Within HSE12s, the Hf1 N6 Y5 (010) surface [C2/m, monoclinic] (d_slab = 15.2 Å) (remark: doubtful: it includes the strain energy of another functional's geometry) is found to have a surface energy σ of 2.24 J/m2.
the O6 Ta1 Ti2 (11-20) surface [P-31m, trigonal] (d_slab = 5.0 Å) was studied in PBEsol, where its surface energy σ equals 1.01 J/m2.
Within r²SCAN+rVV10+SOC, the Cd1 Ge1 Se4 Tl2 (001) surface [I-42m, tetragonal] (d_slab = 13.4 Å) is found to have a surface energy σ of 0.90 J/m2.
Within HSE06, the Co3 Si1 (100) surface [Cmcm, orthorhombic] (d_slab = 9.3 Å) (remark: doubtful: it includes the strain energy of another functional's geometry) is found to have a surface energy σ of 1.45 J/m2.
The (110) surface of NiAu3 [P4/mmm] (8.2 Å film) was studied in r2SCAN, where its surface energy σ equals 1.30 J/m2.
Within LDA, the Ag1 In1 S3 Ti1 (010) surface [Cmcm, orthorhombic] (d_slab = 7.6 Å) (remark: doubtful: it includes the strain energy of another functional's geometry) is found to have a surface energy σ of 0.54 J/m2.
the Co1 Ru1 Sc4 (100) surface [I422, tetragonal] (d_slab = 12.5 Å) was studied in HSE06 (remark: doubtful: it includes the strain energy of another functional's geometry), where its surface energy σ equals 1.13 J/m2.
the Al3 In2 Rh1 Y3 (10-10) surface [P-62m, hexagonal] (d_slab = 6.2 Å) was studied in LDA (remark: doubtful: it includes the strain energy of another functional's geometry), where its surface energy σ equals 1.40 J/m2.
the Al3 Co1 Cu2 (11-20) surface [P3m1, trigonal] (d_slab = 4.1 Å) was studied in EAM (force field), where its surface energy σ equals 1.51 J/m2.
Within LDA, the (11-20) surface of Ti4SnC2P [P-6m2] (6.3 Å film) (remark: doubtful: it includes the strain energy of another functional's geometry) is found to have a surface energy σ of 2.57 J/m2.
Within PBEsol, the Cu1 Rh4 Zr5 (110) surface [P4/mmm, tetragonal] (d_slab = 4.6 Å) is found to have a surface energy σ of 1.63 J/m2.
Within MS-PBEl, the (11-20) surface of In3AlP4 [R-3m] (7.6 Å film) (remark: doubtful: it includes the strain energy of another functional's geometry) is found to have a surface energy σ of 0.43 J/m2.
Within r²SCAN+SOC, the Al1 Cu2 Ir1 Sc4 (10-10) surface [R-3m, rhombohedral] (d_slab = 6.6 Å) (remark: doubtful: it includes the strain energy of another functional's geometry) is found to have a surface energy σ of 1.66 J/m2.
Within HSE06, the (100) surface of InGa4AsSb4 [Imm2] (6.5 Å film) is found to have a surface energy σ of 0.55 J/m2.
the Ca2 F2 S1 (10-11) surface [P-3m1, trigonal] (d_slab = 9.0 Å) was studied in PBEsol, where its surface energy σ equals 1.25 J/m2.
the La1 Mg8 Sb6 (10-11) surface [R-3, rhombohedral] (d_slab = 13.3 Å) was studied in PBEsol, where its surface energy σ equals 0.64 J/m2.
the Nb2 Ru5 Ta1 (100) surface [Pbam, orthorhombic] (d_slab = 5.4 Å) was studied in r2SCAN, where its surface energy σ equals 2.94 J/m2.
the Ac1 Na1 Po2 (11-20) surface [R-3m, rhombohedral] (d_slab = 7.2 Å) was studied in HSE06, where its surface energy σ equals 0.56 J/m2.
Within PBEsol, the Cu1 Nb2 Zn3 (10-10) surface [P63/mmc, hexagonal] (d_slab = 8.7 Å) is found to have a surface energy σ of 2.04 J/m2.
Within r2SCAN, the ordered Mg0.5Zn0.5S0.5Se0.5 (11-20) surface [R3m, rhombohedral] (d_slab = 8.0 Å) is found to have a surface energy σ of 0.55 J/m2.
Within EAM (force field), the Ti3 W1 (001) surface [Cmcm, orthorhombic] (d_slab = 8.8 Å) is found to have a surface energy σ of 1.60 J/m2.
Within LDA, the Ga3 Pd1 Sn1 (010) surface [P21/m, monoclinic] (d_slab = 7.8 Å) (remark: doubtful: it includes the strain energy of another functional's geometry) is found to have a surface energy σ of 0.85 J/m2.
the C3 Ge1 Si3 Sn1 (010) surface [Amm2, orthorhombic] (d_slab = 6.9 Å) was studied in HSE06 (remark: doubtful: it includes the strain energy of another functional's geometry), where its surface energy σ equals 1.63 J/m2.
the Ag1 Ge2 Hf1 (100) surface [P4/nmm, tetragonal] (d_slab = 7.7 Å) was studied in r2SCAN, where its surface energy σ equals 1.56 J/m2.